Computed values

Crystal & Symmetry & System & Method & Remark & E_f [eV] \\
\hline
Zr3ZnN & Cmcm, No. 63 & neutral Zr vacancy (15-fold site), supercell size: 30 atoms, reference: pure elements & HSE06 hybrid DFT & doubtful: it includes the strain energy of another functional's geometry & 3.55 \\
LaCuAuGe2 & I-4m2, No. 119 & neutral Cu vacancy, supercell size: 25 atoms, reference: pure elements & DFT (PBEsol) & - & 0.65 \\